monoclinic ZrO₂, Cl–Ca complex (Cl_O–Ca_Zr), charge -2, spin 1/2, on the O site with 3 Zr at a mean 2.09 Å, about C1 symmetry, nucleus: Cl with 2 Zr at 2.44 to 2.47 Å, 3 O at 2.62 to 2.78 Å and 1 Ca at 2.66 Å, part of the defect, 2.47 Å from the atom with the most spin; hybrid DFT (HSE06); ³⁵Cl NQCC: -13.0 MHz; nuclear quadrupole coupling asymmetry η: 0.87; Voronoi spin population of the atom: 0.013 electrons; p-orbital spin population in the atom's PAW sphere: -0.002 electrons; Nd↑ − Nd↓ in the atom's PAW sphere: 0.003 electrons